Relaxed structures from a DFT study of Mg on Al's site next to Zr on Al's site in AlN (P63mc)

They can include metastable forms and reference structures, such as a clean host or a free molecule. Learned potentials proposed many of the starting structures, and made any amorphous part.

A periodic cell (Al148MgN150Zr), relaxed in r2SCAN:
300
Lattice="15.5355 0 0 -7.7677 13.4541 0 0 0 14.9367" pbc="T T T"
Al -0.002 1.793 -0.001
Al 3.102 1.797 0
Al -1.549 4.488 0
Al 1.554 4.479 0
Al 7.761 4.494 0.001
Al 6.218 7.166 0.001
Al -6.209 12.56 0
N 1.558 9.678 1.847
N -0.162 12.657 1.847
N 0.005 1.797 1.901
N 3.1 1.798 1.9
N 6.185 1.827 1.897
N 9.316 1.798 1.906
N 12.452 1.826 1.901
N -1.549 4.485 1.902
N 1.553 4.477 1.9
N 4.656 4.483 1.9
N 7.763 4.489 1.905
N 10.875 4.488 1.901
N -0.013 7.135 1.899
N 3.121 7.134 1.897
N -3.107 7.176 1.902
N 6.216 7.17 1.905
N 9.321 7.176 1.901
N -4.661 9.867 1.902
N -1.546 9.871 1.9
N 4.661 9.86 1.906
N 7.771 9.865 1.901
N -6.212 12.561 1.902
N -3.149 12.566 1.899
N 6.253 12.563 1.901
N 3.238 12.633 1.98
Zr 1.547 11.657 2.376
Al 1.551 0.899 2.49
Al 4.647 0.906 2.489
Al 13.989 0.901 2.486
Al 7.73 0.965 2.491
Al 10.908 0.959 2.502
Al 0 3.586 2.49
Al 3.105 3.587 2.49
Al 6.205 3.606 2.494
Al 9.32 3.598 2.49
Al 12.435 3.602 2.492
Al -1.564 6.263 2.494
Al 1.554 6.262 2.489
Al 4.671 6.263 2.494
Al 7.771 6.281 2.492
Al 10.873 6.281 2.489
Al -0.032 8.903 2.491
Al 3.147 8.903 2.491
Al -3.112 8.967 2.488
Al 6.222 8.964 2.49
Al 9.322 8.967 2.489
Al -4.679 11.659 2.494
Al -1.628 11.667 2.491
Al 4.731 11.659 2.502
Al 7.783 11.66 2.492
N 1.554 0.897 4.391
N 4.66 0.898 4.391
N 7.764 0.901 4.392
N 10.877 0.916 4.406
N 13.982 0.897 4.392
N 0 3.589 4.391
N 3.107 3.588 4.391
N 6.213 3.591 4.394
N 9.32 3.592 4.392
N 12.43 3.595 4.394
N -1.555 6.279 4.394
N 1.554 6.278 4.391
N 4.663 6.277 4.394
N 7.77 6.28 4.392
N 10.875 6.281 4.389
N -3.105 8.971 4.389
N 0 8.965 4.389
N 3.108 8.965 4.392
N 6.217 8.967 4.392
N 9.323 8.969 4.389
N -4.662 11.659 4.394
N -1.558 11.663 4.389
N 4.678 11.654 4.406
N 7.774 11.658 4.394
N 1.546 11.657 4.467
Al 0.001 1.795 4.979
Al 3.104 1.795 4.981
Al 6.208 1.801 4.986
Al 9.321 1.802 4.989
Al 12.435 1.804 4.989
Al -1.552 4.485 4.983
Al 1.553 4.482 4.981
Al 4.659 4.484 4.985
Al 7.768 4.488 4.982
Al 10.875 4.488 4.98
Al -3.109 7.176 4.981
Al -0.001 7.167 4.986
Al 3.109 7.167 4.986
Al 6.217 7.174 4.982
Al 9.322 7.177 4.981
Al 1.554 9.836 5.015
Al -4.662 9.865 4.981
Al -1.556 9.866 4.985
Al 4.667 9.863 4.989
Al 7.771 9.865 4.98
Al -6.214 12.559 4.983
Al -3.116 12.561 4.986
Al -0.027 12.574 5.015
Al 3.137 12.575 4.993
Al 6.226 12.559 4.989
N 0.002 1.795 6.877
N 3.107 1.794 6.879
N 6.213 1.795 6.882
N 9.319 1.794 6.888
N 12.43 1.796 6.886
N -1.552 4.486 6.881
N 1.554 4.485 6.879
N 4.66 4.485 6.882
N 7.767 4.486 6.88
N 10.874 4.487 6.879
N -3.107 7.177 6.879
N 0 7.177 6.883
N 3.107 7.175 6.882
N 6.214 7.175 6.88
N 9.322 7.176 6.879
N -4.66 9.866 6.879
N -1.551 9.868 6.883
N 1.553 9.861 6.899
N 4.659 9.865 6.888
N 7.769 9.866 6.879
N -6.213 12.558 6.881
N -3.107 12.557 6.883
N -0.006 12.561 6.899
N 3.112 12.56 6.887
N 6.217 12.558 6.886
Al 1.553 0.898 7.47
Al 4.658 0.899 7.472
Al 7.765 0.902 7.483
Al 10.877 0.898 7.481
Al 13.985 0.899 7.471
Al 0 3.587 7.47
Al 3.106 3.588 7.471
Al 6.214 3.59 7.471
Al 9.321 3.591 7.471
Al 12.428 3.591 7.471
Al -1.555 6.278 7.471
Al 1.554 6.276 7.472
Al 4.662 6.278 7.471
Al 7.769 6.28 7.47
Al 10.874 6.279 7.471
Al -3.109 8.969 7.471
Al -0.003 8.967 7.484
Al 3.11 8.965 7.483
Al 6.217 8.968 7.471
Al 9.321 8.969 7.471
Al -4.662 11.66 7.471
Al -1.558 11.66 7.484
Al 1.558 11.663 7.479
Al 4.663 11.662 7.481
Al 7.77 11.659 7.471
N 1.553 0.898 9.367
N 4.658 0.898 9.368
N 7.764 0.896 9.377
N 10.874 0.893 9.379
N 13.985 0.899 9.363
N 0 3.588 9.367
N 3.106 3.588 9.368
N 6.214 3.589 9.368
N 9.321 3.592 9.365
N 12.427 3.591 9.366
N -1.555 6.279 9.367
N 1.553 6.277 9.368
N 4.661 6.278 9.368
N 7.768 6.279 9.367
N 10.874 6.279 9.369
N -3.108 8.969 9.368
N -0.001 8.969 9.379
N 3.104 8.968 9.377
N 6.217 8.968 9.365
N 9.321 8.969 9.369
N -4.661 11.659 9.367
N -1.554 11.66 9.379
N 1.555 11.662 9.381
N 4.657 11.662 9.379
N 7.77 11.658 9.366
Al -0.001 1.794 9.96
Al 3.105 1.794 9.959
Al 6.21 1.796 9.96
Al 9.32 1.799 9.958
Al 12.433 1.796 9.956
Al -1.554 4.484 9.957
Al 1.552 4.483 9.959
Al 4.66 4.485 9.958
Al 7.768 4.486 9.958
Al 10.874 4.485 9.96
Al -3.109 7.175 9.959
Al -0.001 7.171 9.958
Al 3.107 7.172 9.96
Al 6.215 7.176 9.958
Al 9.321 7.176 9.96
Al -4.662 9.866 9.959
Al -1.557 9.865 9.962
Al 1.554 9.869 9.973
Al 4.664 9.864 9.958
Al 7.768 9.866 9.96
Al -6.216 12.558 9.957
Al -3.112 12.56 9.958
Al 0.002 12.557 9.973
Al 3.105 12.557 9.994
Al 6.218 12.56 9.956
N 9.312 1.806 11.844
N 12.44 1.802 11.843
N 4.666 9.853 11.844
N 6.227 12.564 11.843
N 0.002 1.795 11.858
N 3.105 1.795 11.857
N 6.206 1.798 11.856
N -1.551 4.485 11.853
N 1.553 4.483 11.857
N 4.658 4.484 11.855
N 7.765 4.488 11.855
N 10.874 4.486 11.859
N -3.109 7.175 11.858
N -0.001 7.167 11.853
N 3.106 7.167 11.856
N 6.215 7.172 11.855
N 9.321 7.176 11.858
N -4.662 9.866 11.858
N -1.56 9.863 11.857
N 1.551 9.863 11.876
N 7.768 9.866 11.859
N -6.213 12.559 11.853
N -3.116 12.561 11.853
N -0.005 12.558 11.876
N 3.102 12.555 11.909
Al 1.552 0.897 12.447
Al 4.656 0.899 12.446
Al 7.767 0.911 12.437
Al 13.981 0.897 12.447
Al -0.001 3.587 12.447
Al 3.106 3.588 12.446
Al 6.213 3.592 12.445
Al 12.431 3.59 12.448
Al -1.556 6.274 12.445
Al 1.553 6.274 12.446
Al 4.663 6.276 12.445
Al 7.767 6.279 12.448
Al 10.873 6.278 12.449
Al -3.113 8.967 12.449
Al -0.011 8.957 12.439
Al 3.119 8.962 12.437
Al 9.32 8.969 12.449
Al -4.666 11.661 12.445
Al -1.57 11.658 12.439
Al 7.77 11.662 12.448
Al 10.876 0.93 12.455
Al 9.318 3.593 12.451
Al 6.217 8.965 12.451
Al 4.69 11.645 12.455
Al 1.538 11.652 12.503
N 1.555 0.899 14.348
N 4.655 0.901 14.348
N 7.758 0.922 14.334
N 13.984 0.899 14.348
N 10.876 1.054 14.304
N 0.002 3.588 14.348
N 3.106 3.588 14.346
N 6.209 3.596 14.344
N 12.442 3.618 14.345
N -1.559 6.274 14.343
N 1.554 6.272 14.348
N 4.665 6.271 14.344
N 7.768 6.279 14.348
N 10.873 6.283 14.348
N -0.031 8.929 14.333
N 3.123 8.949 14.334
N 9.324 8.967 14.348
N 4.797 11.583 14.304
N -4.668 11.658 14.343
N -1.604 11.654 14.333
N 7.8 11.658 14.345
N 9.306 3.618 14.35
N 6.232 8.942 14.35
N -3.114 8.966 14.35
N 1.435 11.592 14.417
Mg 3.163 12.59 14.844
Al 6.204 1.808 14.931
Al 9.326 1.819 14.924
Al 12.429 1.821 14.927
Al 4.658 4.484 14.935
Al 10.875 4.488 14.932
Al -3.109 7.172 14.934
Al -0.01 7.151 14.933
Al 3.114 7.16 14.931
Al 9.32 7.175 14.935
Al 1.538 9.793 14.873
Al -4.665 9.867 14.934
Al -1.56 9.863 14.924
Al 4.684 9.858 14.924
Al 7.77 9.866 14.932
Al 6.238 12.545 14.927
Al -3.133 12.562 14.933
Al -0.072 12.581 14.873

A periodic cell (Al148MgN150Zr, charge -1, net moment 1 μB), relaxed in r2SCAN:
300
Lattice="15.5355 0 0 -7.7677 13.4541 0 0 0 14.9367" pbc="T T T"
Al -0.001 1.794 0.002
Al 3.105 1.796 0.003
Al 6.209 1.805 0
Al -1.55 4.491 0.002
Al 1.554 4.483 0.003
Al 4.659 4.484 0.001
Al 7.761 4.491 0.003
Al -3.11 7.172 -0.001
Al -0.012 7.157 0.001
Al 3.114 7.166 0
Al 6.216 7.167 0.003
Al 9.319 7.174 -0.001
Al -4.665 9.866 -0.001
Al -6.207 12.558 0.002
Al -3.13 12.557 0.001
N 1.534 9.603 1.832
N -0.238 12.673 1.832
N 0.008 1.799 1.902
N 3.101 1.798 1.902
N 6.184 1.835 1.899
N 9.314 1.793 1.908
N 12.462 1.844 1.902
N -1.55 4.486 1.903
N 1.554 4.478 1.902
N 4.658 4.483 1.901
N 7.763 4.49 1.906
N 10.872 4.488 1.903
N -0.027 7.123 1.899
N 3.127 7.129 1.899
N -3.113 7.172 1.903
N 6.216 7.17 1.906
N 9.319 7.175 1.901
N -4.667 9.864 1.903
N -1.557 9.865 1.9
N 4.655 9.861 1.908
N 7.769 9.863 1.903
N -6.211 12.561 1.903
N -3.166 12.561 1.899
N 6.274 12.562 1.902
N 3.329 12.686 1.963
Zr 1.612 11.694 2.224
Al 1.553 0.898 2.49
Al 4.653 0.9 2.486
Al 7.724 0.935 2.496
Al 13.988 0.901 2.485
Al 10.918 0.967 2.511
Al 0 3.588 2.49
Al 3.106 3.588 2.49
Al 6.206 3.603 2.496
Al 9.317 3.589 2.49
Al 12.437 3.608 2.495
Al -1.567 6.263 2.497
Al 1.552 6.271 2.486
Al 4.669 6.264 2.496
Al 7.768 6.28 2.493
Al 10.869 6.279 2.49
Al -0.029 8.902 2.497
Al 3.118 8.914 2.496
Al -3.113 8.967 2.488
Al 6.213 8.965 2.49
Al 9.318 8.965 2.49
Al -4.681 11.657 2.497
Al -1.626 11.669 2.497
Al 4.743 11.663 2.511
Al 7.789 11.658 2.495
N 1.555 0.897 4.392
N 4.659 0.898 4.391
N 7.761 0.909 4.396
N 10.885 0.927 4.414
N 13.986 0.9 4.394
N 0.001 3.59 4.392
N 3.108 3.589 4.392
N 6.212 3.593 4.397
N 9.32 3.593 4.393
N 12.432 3.599 4.398
N -1.557 6.279 4.398
N 1.553 6.277 4.391
N 4.663 6.275 4.397
N 7.769 6.28 4.394
N 10.873 6.281 4.391
N -3.108 8.969 4.391
N -0.004 8.964 4.396
N 3.114 8.959 4.396
N 6.218 8.966 4.393
N 9.322 8.968 4.391
N -4.662 11.658 4.398
N -1.561 11.66 4.396
N 4.691 11.655 4.414
N 7.779 11.658 4.398
N 1.561 11.665 4.476
Al 0.002 1.795 4.978
Al 3.107 1.795 4.979
Al 6.211 1.797 4.984
Al 9.321 1.796 4.986
Al 12.437 1.805 4.991
Al -1.551 4.488 4.985
Al 1.554 4.485 4.979
Al 4.66 4.485 4.985
Al 7.767 4.486 4.981
Al 10.874 4.487 4.981
Al -3.109 7.177 4.981
Al 0 7.174 4.985
Al 3.108 7.172 4.984
Al 6.215 7.175 4.981
Al 9.321 7.176 4.981
Al -4.661 9.865 4.981
Al -1.552 9.868 4.982
Al 1.562 9.872 4.978
Al 4.662 9.866 4.986
Al 7.769 9.865 4.981
Al -6.211 12.559 4.985
Al -3.109 12.559 4.985
Al 0.009 12.562 4.978
Al 3.119 12.565 4.974
Al 6.227 12.56 4.991
N 0.004 1.797 6.878
N 3.107 1.795 6.879
N 6.211 1.797 6.883
N 9.32 1.796 6.889
N 12.435 1.8 6.89
N -1.551 4.486 6.883
N 1.554 4.484 6.879
N 4.659 4.485 6.883
N 7.767 4.487 6.881
N 10.875 4.487 6.88
N -3.109 7.176 6.88
N -0.001 7.173 6.884
N 3.108 7.172 6.883
N 6.215 7.175 6.881
N 9.321 7.176 6.881
N -4.662 9.865 6.88
N -1.554 9.866 6.884
N 1.553 9.856 6.888
N 4.661 9.865 6.889
N 7.77 9.865 6.88
N -6.212 12.559 6.883
N -3.11 12.558 6.884
N -0.009 12.562 6.888
N 3.12 12.565 6.885
N 6.222 12.56 6.89
Al 1.554 0.899 7.47
Al 4.659 0.898 7.469
Al 7.765 0.896 7.472
Al 10.878 0.896 7.473
Al 13.987 0.9 7.471
Al 0.001 3.588 7.47
Al 3.106 3.588 7.47
Al 6.214 3.589 7.47
Al 9.321 3.589 7.469
Al 12.429 3.592 7.471
Al -1.555 6.28 7.469
Al 1.554 6.277 7.469
Al 4.661 6.279 7.47
Al 7.768 6.279 7.47
Al 10.874 6.279 7.471
Al -3.107 8.97 7.469
Al 0.002 8.97 7.472
Al 3.104 8.968 7.472
Al 6.215 8.969 7.469
Al 9.321 8.969 7.471
Al -4.661 11.66 7.469
Al -1.552 11.663 7.472
Al 1.558 11.663 7.451
Al 4.661 11.664 7.473
Al 7.771 11.659 7.471
N 1.554 0.898 9.368
N 4.658 0.899 9.366
N 7.764 0.897 9.371
N 10.876 0.894 9.376
N 13.987 0.901 9.363
N 0.001 3.588 9.368
N 3.106 3.588 9.369
N 6.214 3.59 9.368
N 9.321 3.593 9.364
N 12.427 3.593 9.366
N -1.556 6.279 9.367
N 1.553 6.276 9.366
N 4.662 6.278 9.368
N 7.768 6.279 9.368
N 10.873 6.279 9.369
N -3.111 8.968 9.366
N -0.001 8.969 9.372
N 3.104 8.967 9.371
N 6.218 8.967 9.364
N 9.321 8.968 9.369
N -4.662 11.659 9.367
N -1.555 11.66 9.372
N 1.556 11.662 9.366
N 4.659 11.663 9.376
N 7.771 11.658 9.366
Al 0 1.795 9.961
Al 3.106 1.794 9.96
Al 6.212 1.795 9.956
Al 9.32 1.797 9.951
Al 12.433 1.796 9.953
Al -1.554 4.485 9.957
Al 1.553 4.484 9.96
Al 4.66 4.485 9.958
Al 7.768 4.485 9.959
Al 10.874 4.484 9.96
Al -3.109 7.175 9.958
Al 0 7.173 9.954
Al 3.106 7.174 9.956
Al 6.214 7.176 9.959
Al 9.32 7.175 9.96
Al -4.662 9.866 9.958
Al -1.557 9.865 9.954
Al 1.553 9.873 9.964
Al 4.662 9.864 9.951
Al 7.767 9.866 9.96
Al -6.215 12.558 9.957
Al -3.11 12.559 9.954
Al 0.005 12.555 9.964
Al 3.102 12.555 9.987
Al 6.218 12.561 9.953
N 9.312 1.806 11.836
N 12.442 1.803 11.839
N -0.001 7.166 11.848
N -1.562 9.862 11.847
N 4.666 9.852 11.836
N -3.117 12.562 11.848
N 6.229 12.565 11.839
N 0.003 1.796 11.859
N 3.106 1.795 11.858
N 6.206 1.798 11.851
N -1.551 4.486 11.853
N 1.554 4.483 11.858
N 4.658 4.484 11.855
N 7.765 4.487 11.855
N 10.873 4.485 11.858
N -3.11 7.174 11.857
N 3.106 7.168 11.851
N 6.215 7.173 11.855
N 9.32 7.175 11.859
N -4.663 9.865 11.857
N 1.55 9.865 11.868
N 7.767 9.866 11.858
N -6.212 12.56 11.853
N -0.004 12.555 11.868
N 3.1 12.553 11.905
Al 1.553 0.897 12.449
Al 4.659 0.897 12.447
Al 7.768 0.907 12.434
Al 10.876 0.931 12.449
Al 13.98 0.897 12.448
Al -0.001 3.588 12.449
Al 3.107 3.588 12.448
Al 6.213 3.589 12.445
Al 12.431 3.589 12.449
Al -1.555 6.276 12.445
Al 1.553 6.278 12.447
Al 4.661 6.277 12.445
Al 7.766 6.278 12.45
Al -3.111 8.968 12.449
Al -0.012 8.959 12.435
Al 3.116 8.966 12.434
Al 4.69 11.645 12.449
Al -4.664 11.661 12.445
Al -1.569 11.656 12.435
Al 7.77 11.662 12.449
Al 9.318 3.589 12.453
Al 10.873 6.277 12.45
Al 6.213 8.967 12.453
Al 9.319 8.969 12.45
Al 1.535 11.65 12.517
N 1.556 0.899 14.349
N 4.656 0.899 14.348
N 7.759 0.926 14.323
N 13.986 0.9 14.349
N 10.88 1.064 14.292
N 0.002 3.59 14.349
N 3.107 3.588 14.347
N 6.209 3.596 14.343
N 12.443 3.621 14.343
N -1.561 6.274 14.341
N 1.553 6.275 14.348
N 4.664 6.27 14.343
N 7.767 6.279 14.348
N 10.871 6.282 14.349
N -0.038 8.927 14.319
N 3.128 8.948 14.323
N -3.117 8.964 14.348
N 9.322 8.966 14.349
N -1.61 11.649 14.319
N 4.807 11.582 14.292
N -4.669 11.657 14.341
N 7.803 11.657 14.343
N 9.305 3.615 14.351
N 6.23 8.943 14.351
N 1.431 11.59 14.432
Mg 3.179 12.599 14.842
Al 9.326 1.809 14.929
Al 12.429 1.824 14.931
Al 10.874 4.485 14.934
Al 1.538 9.779 14.898
Al -1.559 9.864 14.926
Al 4.676 9.864 14.929
Al 7.767 9.866 14.934
Al 6.24 12.544 14.931
Al -0.084 12.588 14.898

A periodic cell (Al148MgN150Zr, charge +1, net moment 1 μB), relaxed in HSEsol:
300
Lattice="15.4668 0 0 -7.7334 13.3947 0 0 0 14.8366" pbc="T T T"
Al 0.012 1.791 0.002
Al 3.092 1.789 -0.001
Al 6.172 1.791 0.002
Al 9.223 1.862 0.017
Al 12.428 1.862 0.017
Al -1.536 4.485 0.005
Al 1.548 4.464 0
Al 4.636 4.464 0
Al 7.72 4.485 0.005
Al 10.825 4.481 0
Al -3.096 7.146 -0.001
Al -0.009 7.128 0.002
Al 3.092 7.135 0.001
Al 6.193 7.128 0.002
Al 9.28 7.146 -0.001
Al -1.562 9.815 -0.001
Al 1.504 9.755 0.009
Al 4.68 9.755 0.009
Al 7.746 9.815 -0.001
Al -6.169 12.504 0.002
Al -3.114 12.504 0.002
Al -0.078 12.501 0.007
Al 6.262 12.501 0.007
N 0.027 1.787 1.89
N 3.092 1.788 1.888
N 6.157 1.787 1.89
N 9.162 1.855 1.877
N 12.488 1.855 1.877
N -1.53 4.491 1.893
N 1.549 4.467 1.89
N 4.635 4.467 1.89
N 7.714 4.491 1.893
N 10.825 4.469 1.894
N -3.094 7.147 1.89
N 0 7.143 1.891
N 3.092 7.143 1.89
N 6.184 7.143 1.891
N 9.278 7.147 1.89
N -4.641 9.824 1.889
N -1.55 9.822 1.891
N 1.532 9.799 1.893
N 4.652 9.799 1.893
N 7.734 9.822 1.891
N 3.092 12.383 1.944
N -6.184 12.501 1.893
N -3.099 12.501 1.893
N -0.007 12.499 1.894
N 6.191 12.499 1.894
Mg 10.825 0.94 2.434
Al 1.558 0.892 2.475
Al 4.626 0.892 2.475
Al 7.703 0.904 2.473
Al 13.948 0.904 2.473
Al 0.004 3.575 2.47
Al 3.092 3.572 2.472
Al 6.18 3.575 2.47
Al 9.257 3.599 2.471
Al 12.394 3.599 2.471
Al 1.545 6.249 2.473
Al 4.639 6.249 2.473
Al -1.546 6.262 2.477
Al 7.73 6.262 2.477
Al 10.825 6.257 2.472
Al -3.099 8.93 2.473
Al -0.015 8.917 2.481
Al 3.092 8.922 2.479
Al 6.199 8.917 2.481
Al 9.283 8.93 2.473
Al -4.641 11.605 2.476
Al -1.561 11.605 2.479
Al 1.508 11.569 2.505
Al 4.676 11.569 2.505
Al 7.745 11.605 2.479
N 1.551 0.891 4.365
N 4.633 0.891 4.365
N 7.72 0.889 4.371
N 13.931 0.889 4.371
N 0 3.572 4.363
N 3.092 3.572 4.363
N 6.184 3.572 4.363
N 9.274 3.584 4.369
N 12.377 3.584 4.369
N -1.548 6.258 4.366
N 1.545 6.252 4.363
N 4.639 6.252 4.363
N 7.732 6.258 4.366
N 10.825 6.255 4.363
N -3.096 8.931 4.363
N -0.006 8.927 4.37
N 3.092 8.932 4.371
N 6.19 8.927 4.37
N 9.28 8.931 4.363
N -4.641 11.607 4.365
N -1.55 11.608 4.369
N 1.532 11.596 4.386
N 4.652 11.596 4.386
N 7.734 11.608 4.369
N 10.825 0.894 4.596
Al 0.015 1.789 4.946
Al 3.092 1.788 4.948
Al 6.169 1.789 4.946
Al -1.538 4.478 4.946
Al 1.548 4.466 4.944
Al 4.636 4.466 4.944
Al 7.722 4.478 4.946
Al 10.825 4.474 4.946
Al -3.096 7.147 4.946
Al -0.001 7.142 4.949
Al 3.092 7.139 4.947
Al 6.185 7.142 4.949
Al 9.28 7.147 4.946
Al -4.641 9.822 4.947
Al -1.553 9.821 4.949
Al 7.737 9.821 4.949
Al -6.184 12.502 4.948
Al -3.099 12.502 4.948
Al 9.21 1.827 4.968
Al 12.44 1.827 4.968
Al 1.537 9.805 4.963
Al 4.647 9.805 4.963
Al 3.092 12.426 4.973
Al -0.013 12.5 4.962
Al 6.197 12.5 4.962
N 0.001 1.787 6.835
N 3.092 1.788 6.836
N 6.183 1.787 6.835
N -1.546 4.466 6.835
N 1.546 4.465 6.834
N 4.638 4.465 6.834
N 7.73 4.466 6.835
N 10.825 4.468 6.836
N -3.095 7.145 6.835
N 0 7.143 6.837
N 3.092 7.143 6.835
N 6.184 7.143 6.837
N 9.279 7.145 6.835
N -4.641 9.823 6.836
N -1.549 9.822 6.837
N 7.733 9.822 6.837
N -6.187 12.503 6.837
N -3.096 12.503 6.837
N 9.278 1.787 6.854
N 12.373 1.787 6.854
N 1.545 9.822 6.851
N 4.639 9.822 6.851
N -0.001 12.5 6.851
N 3.092 12.496 6.859
N 6.185 12.5 6.851
Al 1.549 0.894 7.419
Al 4.635 0.894 7.419
Al 7.717 0.891 7.425
Al 10.825 0.891 7.434
Al 13.934 0.891 7.425
Al 0.002 3.574 7.418
Al 3.092 3.573 7.418
Al 6.182 3.574 7.418
Al 9.278 3.589 7.422
Al 12.373 3.589 7.422
Al 1.546 6.249 7.418
Al 4.638 6.249 7.418
Al -1.548 6.254 7.417
Al 7.732 6.254 7.417
Al 10.825 6.257 7.418
Al -3.097 8.929 7.419
Al -0.008 8.925 7.421
Al 3.092 8.922 7.423
Al 6.192 8.925 7.421
Al 9.281 8.929 7.419
Al -4.641 11.608 7.417
Al -1.556 11.605 7.42
Al 1.537 11.603 7.441
Al 4.647 11.603 7.441
Al 7.74 11.605 7.42
N 1.546 0.894 9.307
N 4.638 0.894 9.307
N 7.728 0.897 9.309
N 10.825 0.889 9.332
N 13.922 0.897 9.309
N 0 3.573 9.306
N 3.092 3.573 9.308
N 6.184 3.573 9.306
N 9.278 3.576 9.306
N 12.372 3.576 9.306
N -1.549 6.252 9.305
N 1.546 6.25 9.308
N 4.638 6.25 9.308
N 7.733 6.252 9.305
N 10.825 6.252 9.306
N -3.096 8.93 9.308
N -0.006 8.928 9.308
N 3.092 8.924 9.309
N 6.19 8.928 9.308
N 9.28 8.93 9.308
N -4.641 11.608 9.306
N -1.553 11.607 9.306
N 1.55 11.612 9.339
N 4.634 11.612 9.339
N 7.737 11.607 9.306
Al 0.006 1.791 9.891
Al 3.092 1.788 9.89
Al 6.178 1.791 9.891
Al 9.269 1.795 9.887
Al 12.382 1.795 9.887
Al -1.543 4.469 9.887
Al 1.547 4.465 9.89
Al 4.637 4.465 9.891
Al 7.727 4.469 9.887
Al 10.825 4.471 9.889
Al -3.095 7.145 9.889
Al -0.002 7.14 9.887
Al 3.092 7.137 9.892
Al 6.186 7.14 9.887
Al 9.279 7.145 9.889
Al -4.641 9.823 9.889
Al -1.552 9.821 9.89
Al 1.543 9.806 9.883
Al 4.641 9.806 9.883
Al 7.736 9.821 9.89
Al -6.183 12.503 9.888
Al -3.099 12.503 9.888
Al -0.017 12.507 9.883
Al 3.092 12.504 9.927
Al 6.201 12.507 9.883
N 0.003 1.789 11.781
N 3.092 1.788 11.779
N 6.181 1.789 11.781
N 9.265 1.8 11.775
N 12.386 1.8 11.775
N -1.542 4.469 11.774
N 1.546 4.465 11.78
N 4.638 4.465 11.78
N 7.726 4.469 11.774
N 10.825 4.468 11.777
N -3.095 7.144 11.778
N -0.002 7.138 11.775
N 3.092 7.14 11.783
N 6.186 7.138 11.775
N 9.279 7.144 11.778
N -4.641 9.824 11.779
N -1.55 9.823 11.78
N 1.541 9.802 11.77
N 4.643 9.802 11.77
N 7.734 9.823 11.78
N -6.182 12.505 11.776
N -3.101 12.505 11.776
N -0.022 12.509 11.768
N 6.206 12.509 11.768
N 3.092 12.506 11.88
Al 10.825 0.96 12.334
Al 1.489 11.577 12.311
Al 4.695 11.577 12.311
Al 1.55 0.894 12.361
Al 4.634 0.894 12.361
Al 7.722 0.898 12.358
Al 13.929 0.898 12.358
Al 0.001 3.575 12.363
Al 3.092 3.572 12.362
Al 6.183 3.575 12.363
Al 9.271 3.592 12.359
Al 12.379 3.592 12.359
Al 1.544 6.248 12.362
Al 4.64 6.248 12.362
Al -1.549 6.252 12.36
Al 7.733 6.252 12.36
Al 10.825 6.256 12.363
Al -3.098 8.928 12.362
Al -0.013 8.916 12.358
Al 3.092 8.921 12.359
Al 6.197 8.916 12.358
Al 9.282 8.928 12.362
Al -4.641 11.608 12.36
Al -1.567 11.606 12.359
Al 7.751 11.606 12.359
N 7.729 0.887 14.25
N 13.922 0.887 14.25
N 10.825 1.06 14.24
N 9.265 3.616 14.244
N 12.386 3.616 14.244
N -1.55 6.256 14.248
N 7.734 6.256 14.248
N -0.028 8.901 14.247
N 6.212 8.901 14.247
N 1.399 11.523 14.205
N 4.785 11.523 14.205
N -1.586 11.601 14.25
N 7.77 11.601 14.25
N 1.549 0.892 14.251
N 4.635 0.892 14.251
N -0.001 3.574 14.255
N 3.092 3.573 14.252
N 6.185 3.574 14.255
N 1.545 6.251 14.254
N 4.639 6.251 14.254
N 10.825 6.259 14.252
N -3.101 8.927 14.251
N 3.092 8.937 14.257
N 9.285 8.927 14.251
N -4.641 11.605 14.25
Al -4.641 9.822 14.835
Zr 3.092 12.487 14.76
